Q: What does ωB97X-D3(BJ) give for an intermediate in the gas-phase oxidative addition of HI to Ni(CO)3 to give NiHI(CO)3 (singlet state, old and new bonds both present)?
A: The I-H distance (bond that the reaction breaks) is 1.76 Å, the I-H Mayer bond order (bond that the reaction breaks) is 0.61, the Ni-I distance (bond that the reaction forms) is 2.65 Å, the Ni-I Mayer bond order (bond that the reaction forms) is 0.52, the Ni-H distance (bond that the reaction forms) is 1.62 Å and the Ni-H Mayer bond order (bond that the reaction forms) is 0.34.

Task: estimate the ωB97X-D3(BJ) result for the reactant complex of the gas-phase oxidative addition Ru(dmbd)(CO)2 + HI → RuH(dmbd)I(CO)2 (singlet; dmbd: 2,3-dimethylbutadiene).
Answer: I-H distance (bond that the reaction breaks) 1.62 Å, I-H Mayer bond order (bond that the reaction breaks) 0.95, Ru-I distance (bond that the reaction forms) 2.68 Å, Ru-I Mayer bond order (bond that the reaction forms) 0.55, Ru-H distance (bond that the reaction forms) 3.48 Å and Ru-H Mayer bond order (bond that the reaction forms) 0.00

Task: estimate the ωB97X-D3(BJ) result for the transition state for gas-phase oxidative addition of HI to Ru(C6H6) to give RuH(C6H6)I (along the triplet reaction path).
Answer: I-H distance (breaking bond) 1.63 Å, I-H Mayer bond order (breaking bond) 0.90, Ru-I distance (forming bond) 2.67 Å, Ru-I Mayer bond order (forming bond) 0.51, Ru-H distance (forming bond) 2.60 Å and Ru-H Mayer bond order (forming bond) 0.08

Q: What does ωB97X-D3(BJ) give for the oxidative addition RhCl(PF3)(g) + HI(g) → RhHClI(PF3)(g)?
A: The I-H distance (broken bond, in the product) is 3.00 Å, the I-H Mayer bond order (broken bond, in the product) is 0.00, the Rh-I distance (new bond in the product) is 2.55 Å, the Rh-I Mayer bond order (new bond in the product) is 1.00, the Rh-H distance (new bond in the product) is 1.50 Å and the Rh-H Mayer bond order (new bond in the product) is 0.91.

Task: estimate the ωB97X-D3(BJ) result for the transition state for gas-phase oxidative addition of HI to PtCl2(CO) to give PtHCl2I(CO) (on the S = 0 spin surface).
Answer: I-H distance (breaking bond) 2.24 Å, I-H Mayer bond order (breaking bond) 0.31, Pt-I distance (forming bond) 2.55 Å, Pt-I Mayer bond order (forming bond) 0.81, Pt-H distance (forming bond) 1.56 Å and Pt-H Mayer bond order (forming bond) 0.72